Computed values

DFT-r2SCAN run on Mg2Hg4STe5 (P3m1) (remark: without LO-TO splitting) finished: top optical phonon = 358 cm-1
rVV10 run on ZrSe3 (zirconium triselenide) (P21/m), under biaxial strain of +3% in the (001) plane finished: lowest optical phonon at the zone centre (negative if imaginary) = 44.14 cm⁻¹
PET-OMat-S (machine-learned potential) run on AlB4N4P (R3m), +3.6% shear deformation between [11-20] and [1-100] finished: energy relative to the unstrained cell = 4.378 meV/atom, shear stress = 4.882 GPa
r²SCAN+D3(BJ)+SOC run on ordered LiGaSe0.5Te1.5 (C2) finished: energy of formation = -0.80 eV/atom
rev-vdW-DF2 run on Mg2BC2 (I4/mmm) finished: transverse speed of sound in a polycrystal = 4.400 km/s, elastic Debye temperature = 649.2 K
DFT-HSE06 run on Tl3In2Cl2Br3 (Cm), under biaxial strain of -2.4% in the (001) plane finished: longest distance from In to its first shell of neighbours = 3.390 Å, strain normal to the (001) plane = 2.638 %
DFT-r2SCAN run on ordered LaCuGe0.5Si0.5 (P4mm) finished: phonon-limited resistivity at 300 K = 66.8 μΩ cm
DFT-HSE06 run on TiCrIr6 (P4/mmm) finished: net moment = 0.19 μB/atom
revTPSS run on YNiSi (P4/nmm) (remark: doubtful: it includes the strain energy of another functional's geometry) finished: energy of formation = -0.85 eV/atom
DFT-HSE06 run on VCoSi (F-43m) finished: lattice constant a = 5.349 Å, density = 5.987 g/cm³, mean distance to the nearest neighbour = 2.316 Å, mean distance from Si to its 4 nearest neighbours = 2.316 Å
DFT-HSE06 run on Zr3Cu4Ge2 (P-62m) finished: calculated band gap = 0.00 eV
HSE12s run on PdNi3Si4 (Amm2), -1% biaxial strain in the (100) plane finished: calculated band gap = 0.00 eV
DSH run on Sn2TiS3Se3 (P3m1), under an applied pressure of 1 GPa finished: calculated smallest direct gap = 1.418 eV
rVV10 run on TiSeTe (C2/m), on the lattice of HfSeTe finished: lowest optical phonon at the zone centre (negative if imaginary) = 59.05 cm⁻¹
MACE-MPA-0 (machine-learned potential) run on AlGeO3 (P-31m) finished: volume = 12.2 Å³/atom
mTASK run on LiIrSe2 (R-3m), under biaxial strain of -1.5% in the (11-20) plane finished: calculated band gap = 1.52 eV